{"compound": "amorphous InGaZnO4 of low density (4.75 g/cm³)", "system": "Ga atom (bonded to 4 O; 3.68 Å from the defect) at an O vacancy holding two H (charge 0; as two H on metals; the missing O was bonded to 1 In and 3 Zn; nearest metals Zn at 1.8 Å, In at 1.9 Å, Zn at 2.0 Å, Zn at 3.2 Å and Zn at 3.2 Å)", "method": "LAK on r²SCAN geometries", "remark": "such values missed their lab check; a learned potential made the glass; includes a lasting rearrangement of the glass", "quadrupole coupling C_Q of ⁷¹Ga [MHz]": 26.0}
{"compound": "Si(100)-(2×1) with the dangling bond of every dimer atom saturated by one Cl", "system": "S atom (in Cl2S, which has no bond to the surface; bonded to 2 Cl) of reacted SOCl2 (split into Cl2S (with no bond to the surface) and O (on Si)), θ = 0.85 nm⁻²", "method": "r²SCAN ΔSCF on r²SCAN+rVV10 geometries", "remark": "its lab check passed, but had no case like this; other products may be lower; less sure, as electrons probably drifted into a level that the hole pulls down", "core-level S 2p3/2 binding energy (from the vacuum level of the adsorbate-free surface, calibrated to one measured line) [eV]": 170.26}
{"compound": "AlN(10-10), with one NH2 on each top Al and one H on each top N", "system": "band of the rock of NH2 bonded to Hf (mixed with the antisymmetric Hf-N stretch of NH2 bonded to Hf; the higher in wavenumber of 2 such; one mode per cell) at the reacting site before the step N-H* + N-Hf(NH2)3* → (N)2Hf(NH2)2* + NH3 (earlier: HfCl4 binds at N-H and loses Cl as HCl, then NH3 replaces the grafted group's Cl with NH2, releasing HCl (three times)), 0.9 nm² cell", "method": "rev-vdW-DF2", "harmonic wavenumber [cm-1]": 601}
{"compound": "Ir(111) surface with a (2×2) overlayer of O in fcc hollows at 0.25 ML coverage", "system": "band of the bend of CH bonded to two C and Pt (the 5th highest in wavenumber of 6 such; one mode per cell) at the reacting site after the step Pt(MeCp)Me3 → C9H15Pt* + H* (Pt(MeCp)Me3 dissociates at a C-H bond of the ring's methyl), cell area 1.0 nm²", "method": "rev-vdW-DF2", "remark": "such values missed their lab check in r2SCAN+rVV10; the product may have lower forms", "harmonic wavenumber [cm-1]": 895}
{"compound": "bare Cu(100)", "system": "C atom (bonded to 3 H and N; one of 4 alike) of intact adsorbed SiMe2(NMe2)2, coverage 0.99 per nm²", "method": "r²SCAN on r²SCAN+rVV10 geometries", "remark": "the hole is probably overscreened in this small cell", "Bader charge of C (with the core hole, counting its charge) [e]": -0.80, "adsorbate's gain of Bader electrons with the core hole (which overstates the charge transfer)": 0.42}
{"compound": "non-crystalline Ga-Zn oxide of metal composition Ga:Zn = 1:2", "system": "O atom (of a hydroxyl; neighbours Zn at 2.00 Å (which has 4 O), Zn at 2.05 Å (4 O), Zn at 2.34 Å (5 O); H at 0.981 Å; 0.98 Å from the defect) at interstitial H (charge +1; as a hydroxyl; nearest metals Zn at 2.3 Å, Zn at 2.4 Å, Ga at 2.6 Å, Zn at 2.7 Å and Zn at 3.1 Å), 1 eV broadening applied, energy calibrant: measured ZnO peak", "method": "LAK with a full core hole on r²SCAN geometries", "remark": "not checked against measurements; a learned potential made the glass; includes a lasting rearrangement of the glass", "peak cross-section of the O K-edge absorption (1st of 3 peaks) [Mb]": 1.38, "peak cross-section of the O K-edge absorption (2nd of 3 peaks) [Mb]": 1.29, "peak cross-section of the O K-edge absorption (3rd of 3 peaks) [Mb]": 0.38}
{"compound": "corundum-type Ga2O3", "system": "Pd interstitial (Pd_i)", "method": "HSE", "remark": "a further charge may be stable; a lower state may be missing; the guest may have taken a host atom's site; this method missed its lab check", "highest stable charge [e]": 4}
{"compound": "4H-SiC", "space_group": "P63mc", "system": "Rh on C's site, 4H polytype, quasi-cubic (k) C site, charge -1, Rh relaxed off the site", "method": "r²SCAN", "displacement of Rh from the lattice site [Å]": 0.56}
{"compound": "N vacancy near the Si3N4-on-Si(001) interface after H addition to the defect", "system": "depth in a-Si3N4 = 0.3 Å, relative to interface 1", "method": "r²SCAN", "remark": "one site in one model; the defect moves or rebonds away from this site; includes a wider rearrangement of the stack; not checked against measurements", "binding energy (positive if bound) relative to a free H atom (charge +1 before and after) [eV]": 1.47}
{"compound": "NbP", "space_group": "I41md", "system": "free-standing 1.21 nm diameter [100] nanowire, 24 atoms per repeat, as Nb12P12", "method": "r²SCAN", "remark": "magnetic here, unlike the bulk, perhaps spuriously; functionals differ widely on its moments; another spin state competes", "largest atomic magnetic moment [μB]": 1.15, "lowest atomic magnetic moment (negative if opposed to the largest) [μB]": -0.80, "net sum of the atomic magnetic moments (per 24-atom cell) [μB]": 0.07}
{"compound": "ordered AlSb0.75As0.25", "space_group": "P-43m", "system": "Au interstitial (Au_i), ordered alloy", "method": "HSE", "remark": "a lower state may be missing; this method missed its lab check", "highest stable charge [e]": 1, "lowest stable charge [e]": -1}
{"compound": "HfO2 (amorphous) between the (111) faces of two platinum electrodes", "system": "O atom (bonded to 3 Hf at 2.00 to 2.15 Å; 2.8 Å from the defect's centre; 3.1 Å into the amorphous HfO2 from the electrode's outer plane) at interstitial N (0.9 Å outside the electrode's outer plane) in a stack", "method": "PBEsol ΔSCF on r²SCAN geometries", "remark": "atoms' shifts narrowly missed their lab check; one small model of the interface; the stack has a lower, rebuilt form", "core-level O 1s binding-energy shift (relative to the same atom without the defect) [eV]": -0.03, "initial-state part of the O 1s shift (relative to the same atom without the defect) [eV]": -0.21, "final-state (screening) part of the O 1s shift (relative to the same atom without the defect) [eV]": 0.18}